## SiHMe3 adsorbed on bare θ-TaN(0001), ending in Ta, undissociated, 1.12 molecules/nm²
vdW-DF2 results
remark: the surface is metastable, as it has a lower form; at best metastable, as a reacted form is lower in r2SCAN+rVV10
d_min(H_ads-Ta_surf): 2.01 Å